Calculated properties

Task: estimate the r2SCAN ΔSCF on r2SCAN+rVV10 geometries result for an O atom (bonded to C, and to In of the surface; accepting an H bond from O) of intact adsorbed acetylacetone (enol) on clean InP(110) surface (coverage 0.68 per nm²) (remark: not checked against measurements).
Answer: initial-state part of the O 1s shift (relative to O bonded to C in gaseous Hacac) 1.89 eV

Task: estimate the r2SCAN ΔSCF on r2SCAN+rVV10 geometries result for an O atom (in O3; bonded to O, and to Si of the surface) of reacted O3 (turned into CH3O3 (with CH3 from the slab, on Si)) on α-cristobalite SiO<sub>2</sub>(101) slab terminated by 2.4 Me3SiO and 2.4 OH groups per nm² of surface (coverage 0.61 per nm²) (remark: its lab check passed, but had no case like this; one of several forms of this termination; other products may be lower).
Answer: initial-state contribution to the O 1s core-level shift relative to the substrate peak 1.02 eV

Task: estimate the PBEsol ΔSCF on HSE06 geometries result for an O atom (bonded to 2 Si at 1.63 to 1.64 Å with an angle of 138°; 3.2 Å from the defect's centre; 0.1 Å into the Si from the interface) at a Si dangling bond (backed by three Si, a centre of the Pb family) (charge 0; spin moment 1 μB; 1.3 Å into the Si from the interface) in a stack of SiO<sub>2</sub> on (001) silicon (model 4) (remark: atoms' shifts narrowly missed their lab check; one small model of the interface).
Answer: O 1s chemical shift due to initial-state effects, relative to the same atom in the defect-free system 0.01 eV and O 1s chemical shift due to final-state effects, relative to the same atom in the defect-free system -0.15 eV

Q: What does r2SCAN ΔSCF on r2SCAN+rVV10 geometries give for an O atom (bonded to H and O; accepting an H bond from O, donating an H bond to O) of intact adsorbed H2O2 on amorphous HfO<sub>2</sub> with a surface OH density of 6.7 nm⁻² (coverage 0.84 per nm²) (remark: not checked against measurements; one small patch, and a learned potential made the glass)?
A: The initial-state part of the O 1s shift (relative to O bonded to H and O in gaseous H2O2) is -0.50 eV.